Computed values

We ran GGA-PBEsol on ordered Cd0.5Mg0.5Se0.5Te0.5 (Pmn21, No. 31) and found that its aggregate shear-wave velocity VS is 1.728 km/s and its Debye temperature derived from elastic moduli is 186.1 K.